1. Al4SiC4 in Pnma, #62: r2SCAN, averaged at 300 K, over all directions mean hole mass 1.38 mₑ
2. Sc4O4Se3 in Amm2, #38: r2SCAN+rVV10, averaged at 300 K mean hole mass 0.49 mₑ
3. CaCdSe2 in P-4m2: r2SCAN+rVV10, without spin-orbit coupling, averaged at 300 K, over all directions mean hole mass 3.09 mₑ
4. LiBeBO3 in P-1: r2SCAN+rVV10, averaged at 300 K mean hole mass 5.32 mₑ
5. NaAlP2S6 in Fdd2: r2SCAN, averaged at 300 K, over all directions mean hole mass 3.68 mₑ
6. zinc-blende BeS in F-43m: r2SCAN+rVV10, averaged at 300 K mean hole mass 0.67 mₑ
7. CuCd2GaTe4 in I-42m: r2SCAN+rVV10, without spin-orbit coupling, averaged at 300 K, over all directions mean hole mass 0.64 mₑ
8. Li2NiO3 in C2/m: r2SCAN+U+rVV10, without spin-orbit coupling, averaged at 300 K, over all directions mean hole mass 2.49 mₑ